Simulation summary

Within r²SCAN on r²SCAN+rVV10 geometries, a surface O atom (bonded to 2 Hf; level with the adsorbate-free surface's top heavy atom) beside reacted Cl2 (split into Cl (on Hf) and Cl (on O)) on HfO2(001) (monoclinic, clean surface) (adsorption density 0.95 nm⁻²) (remark: the surface is metastable, as it has a lower form; other products may be lower) is found to have a ground-state Bader charge of O of -1.21 e and a QTAIM charge of O in the presence of the core hole, including the hole's charge of -0.72 e.
Within r²SCAN on r²SCAN+rVV10 geometries, a surface O atom (bonded to 2 Al; 2.8 Å below the adsorbate-free surface's top heavy atom) beside intact adsorbed RuCp2 on clean surface of Al2O3 in the amorphous phase (adsorption density 0.90 nm⁻²) (remark: one small patch, and a learned potential made the glass; a bond of the surface opens) is found to have a ground-state Bader charge of O of -1.64 e and a QTAIM charge of O in the presence of the core hole, including the hole's charge of -0.92 e.